r2SCAN run on Mn2NiGe (#123), neutral point defect Mn(Ni), 32-atom supercell finished: density of states within about 0.4 eV of the Fermi level = 0.672 states/eV per atom, spin polarisation near the Fermi level = -21.14 %, net spin moment of the cell = 63.77 μB, largest spin moment on one atom = 3.716 μB
r2SCAN run on Co2AgAl (#187), point defect Mg(Ag), 1 of 9 replaced (remark: doubtful) finished: spin polarisation near the Fermi level = -37.53 %, net spin moment of the cell = 24.71 μB, largest spin moment on one atom = 1.525 μB
r2SCAN run on Ag3Ga2AlSeS5 (P1) finished: mean distance from S to its 4 nearest neighbours = 2.418 Å
PBEsol run on TiNb2Ni3Cu3Al3 (#44) finished: density of states within about 0.4 eV of the Fermi level = 0.445 states/eV per atom, shear modulus (Hill average) = 60.69 GPa, Young's modulus (Hill average) = 163.5 GPa, highest zone-centre vibration of the computed cell = 323.7 cm⁻¹, energy of mixing from TiNiCuAl and NbNiCuAl in the F-43m structure = -14.58 meV/atom, Poisson's ratio (Hill average) = 0.347
LDA run on Ba2SnBiO6 (Fm-3m), Pb substituting for Bi, 1 in 4 finished: density of states within about 0.4 eV of the Fermi level = 0.092 states/eV per atom
B3PW91 run on Mg3In2SnO8 (Cm) finished: computed widest gap near the Fermi level = 3.305 eV, computed gap between filled and empty levels = 3.305 eV
HSE06 run on Zr2Co2Al (100) surface (#71), 8.0 Å thick film finished: density of states within about 0.2 eV of the Fermi level = 0.581 states/eV per atom
PET-OMat-S (machine-learned potential) run on In2Ga2SeS3 (Fmm2) finished: formation energy = -0.53 eV/atom
rVV10 run on NbW3S2Se6 (#44), point defect Ga(W) (next to 6 Se), 1 of 6 replaced finished: density of states within about 0.4 eV of the Fermi level = 0.517 states/eV per atom
r2SCAN+D3(BJ)-ATM run on CuSe2Cl (#14), 2D slab, N = 2 layers finished: cleavage energy = 0.28 J/m2
PBEsol run on Li4BaAs2 (#166) finished: elastic constant C13 = 11.91 GPa, elastic constant C33 = 85.80 GPa, elastic constant C44 = 23.68 GPa, Poisson's ratio (Hill average) = 0.185, longitudinal speed of sound in a polycrystal = 4.560 km/s, transverse speed of sound in a polycrystal = 2.835 km/s
HSE06 run on Ba4CaMg3Ge4 (#6) finished: density = 4.430 g/cm³, mean distance to the nearest neighbour = 3.078 Å, lattice constant a = 8.294 Å, lattice constant b = 4.844 Å, lattice constant c = 8.893 Å, β of the conventional cell = 91.12 °
SCAN run on Ba2PN3 (Cmcm), (110) surface, 16.4 Å film (remark: doubtful: it includes the strain energy of another functional's geometry) finished: surface energy = 0.85 J/m2
r2SCAN+rVV10 run on Tl2MnSiSe4 (I-42m), (100) surface, 4.0 Å film (remark: not the ground state) finished: magnetic moment = 0.62 μB/atom
HSE06 run on TaW2Mo4 (I4mm), (110) surface, 8.9 Å film (remark: doubtful) finished: density of states within about 0.2 eV of the Fermi level = 0.640 states/eV per atom
LDA run on PdF3 (R-3c), neutral Pd vacancy, 32-atom cell finished: density of states within about 0.4 eV of the Fermi level = 0.830 states/eV per atom
r2SCANh run on Cs2KRbTe2Se4 (#8) (remark: doubtful: it includes the strain energy of another functional's geometry) finished: energy of mixing from Cs2KRbTe6 and Cs2KRbSe6 in the Cm structure = -53.03 meV/atom
HSE06 run on VCoAs, slab cut parallel to the (110) plane, thickness ≈ 8 Å, indices referred to the ordered cell, Ir substituted for the outermost Co finished: computed band gap = 0.58 eV
PBEsol run on Au7CuAl2 (#139) finished: volume = 17.1 Å³/atom
SevenNet-l3i5 (machine-learned potential) run on Ca2CuFeO3S (100) surface (#129), 5.6 Å thick film finished: surface energy = 0.71 J/m2
PBEsol run on Zn2InAl2, (100) film, about 10 Å thick (on the ordered crystal's own axes), with Tl for the outermost In finished: work function = 4.32 eV
r2SCAN+rVV10 run on NiAgCu3 (11-20) surface (#160), 6.5 Å thick film finished: magnetic moment = 0.14 μB/atom
r2SCAN run on In2ZrF6 (010) surface (#12), 3.9 Å thick film finished: ionization potential = 7.00 eV
HSE06 run on Ni2AuSn4 (10-11) surface (#166), 7.2 Å thick film (remark: doubtful: it includes the strain energy of another functional's geometry) finished: surface energy = 0.81 J/m2